Calculated properties

a-Si$_{3}$N$_{4}$ surface bearing 4.3 NH$_{2}$ groups and 4.3 NH groups per nm², reaction N-H* + MoCl5 → N-MoCl4* + HCl at a full inhibitor layer of acetic acid (bound by AcOH + NH2* → C2H3O2* + NH3; 4.3 per nm²), less one molecule per cell,, 1.16 nm² cell, gas at 10 Pa by transition-state theory on HSE06-D3(BJ)//r2SCAN+rVV10 (remark: not checked against measurements; a higher saddle may lie on the way; from a constrained structure, not a true saddle; its edge-sharing tetrahedra may be unusually reactive; one patch of a glass that a learned potential made; the slab has a lower form; with estimated vibrations) -> Arrhenius activation energy of the reaction from the adsorbed state (400 °C) 0.23 eV, log10 of the rate constant of the reaction from the adsorbed state in s⁻¹ (400 °C) 11.5, log10 of the reaction probability per collision (400 °C) 0.0
amorphous SiO$_{2}$ after drying, with exposed, strained Si and a free OH coverage of 1.4 per nm², reaction BCl3 → BCl2* + Cl* (opening one of the surface's Si-O bonds), 1.45 nm² cell, gas at 10 Pa by transition-state theory on ωB97M-V//r2SCAN+rVV10 (remark: r2SCAN+rVV10 missed its lab check on sticking probabilities; one patch of a glass that a learned potential made; the slab has a lower form) -> Arrhenius activation energy of the reaction from the adsorbed state (250 °C) 0.33 eV, log10 of the rate constant of the reaction from the adsorbed state in s⁻¹ (250 °C) 10.1, log10 of the reverse rate constant in s⁻¹ (250 °C) -1.3, log10 of the forward rate per site in s⁻¹, ignoring the reverse reaction (250 °C) 3.1